r²SCAN+rVV10//rev-vdW-DF2 run on CH3C(CH2)(CH3)N* → CH3C(CH2)CH3* + N* on the Mo/N-terminated β-Mo2N(001) surface (remark: the same calculation in rev-vdW-DF2 missed its lab check) finished: intrinsic activation energy of the surface step, from the adsorbed reactant = 0.89 eV
optB88-vdW//rev-vdW-DF2 run on surface reaction CCHCHCCHCO_ads → CHCCHCHC_ads + CO_ads over Ir(111) (remark: the same calculation in rev-vdW-DF2 missed its lab check) finished: intrinsic activation energy of the surface step, from the adsorbed reactant = 0.32 eV
rev-vdW-DF2 run on surface reaction Mo(CH2CHCHCH2)2_ads → Mo(CH2CHCHCH2)(CH2CHCHCH)_ads + H_ads on single-crystal Mo(110) (remark: this method missed its lab check; the barrier may be far too high, as the path may not begin at the reactant's lowest pose) finished: intrinsic activation energy of the surface step, from the adsorbed reactant = 0.96 eV
r²SCAN+rVV10//rev-vdW-DF2 run on surface reaction CH2CHCH_ads → CHCHCH_ads + H_ads on RhAl(110), Al/Rh termination (remark: the same calculation in rev-vdW-DF2 missed its lab check) finished: intrinsic activation energy of the surface step, from the adsorbed reactant = 0.57 eV
rev-vdW-DF2 run on decomposition CHCHCHCHCHCH* → CHCHCHCHCHC* + H* over Al-terminated γ-TiAl(110) (remark: this method missed its lab check) finished: intrinsic activation energy of the surface step, from the adsorbed reactant = 0.50 eV
optB88-vdW//rev-vdW-DF2 run on elementary step SiBrCl2* + * → SiCl2* + Br* on NbSi2(10-12) with Si termination (remark: the same calculation in rev-vdW-DF2 missed its lab check) finished: intrinsic activation energy of the surface step, from the adsorbed reactant = 0.16 eV
rev-vdW-DF2 run on reaction Ru(dmbd)(CO)* → Ru(CO)* + dmbd* on Ru(10-15), dmbd: 2,3-dimethylbutadiene (remark: this method missed its lab check; the saddle has no imaginary mode on a rigid slab; the barrier may be too low, as DFT didn't follow the whole path) finished: intrinsic activation energy of the surface step, from the adsorbed reactant = 0.41 eV
r²SCAN+rVV10//rev-vdW-DF2 run on reaction AlH(Me-amd)* → AlH* + Me-amd* on Al-terminated RuAl(100), Me-amd: N,N'-dimethylacetamidinate (remark: the same calculation in rev-vdW-DF2 missed its lab check) finished: intrinsic activation energy of the surface step, from the adsorbed reactant = 0.33 eV
r²SCAN+rVV10//rev-vdW-DF2 run on the reaction SiClCH3* → CH3* + SiCl* on Co(0001) (remark: the same calculation in rev-vdW-DF2 missed its lab check) finished: intrinsic activation energy of the surface step, from the adsorbed reactant = 1.01 eV
RPBE//rev-vdW-DF2 run on reaction Pt(MeCp)(CH3)2* → Pt(CH3)2* + (MeCp)* on Si-terminated PtSi(011) (axes b < a < c) (remark: the barrier may be far too high, as the path may not begin at the reactant's lowest pose) finished: intrinsic activation energy of the surface step, from the adsorbed reactant = 0.36 eV
rev-vdW-DF2 run on Al–F bond cleavage in Al(N(CH3)2)3F* to give Al(N(CH3)2)3* and F* on the Al-terminated (110) surface of Al3Ti (remark: this method missed its lab check) finished: intrinsic activation energy of the surface step, from the adsorbed reactant = 0.58 eV
optB88-vdW//rev-vdW-DF2 run on elementary step *CH3CH2CH3 → *CH3CHCH3 + *H on the Si/Ti-terminated (131) facet of TiSi2 (C54 structure, a < b < c) (remark: the same calculation in rev-vdW-DF2 missed its lab check) finished: intrinsic activation energy of the surface step, from the adsorbed reactant = 0.93 eV, transition-state energy referenced to the vapor-phase reactant = 0.20 eV